First-principles data

When interstitial oxygen in amorphous InGaZnO4 (site forming a peroxide in charge state 0, one O bonded to Ga (1.88 Å) and Zn (1.98 Å), the other to Zn (2.02 Å) and In (2.45 Å)) is calculated with HISS (remark: a learned potential made the glass; not checked against measurements, and a related check on crystals missed; one site in one model; includes a lasting rearrangement of the glass), the (0/-2) transition level below the conduction band is 1.61 eV and the (0/-2) transition level above the valence band is 1.84 eV.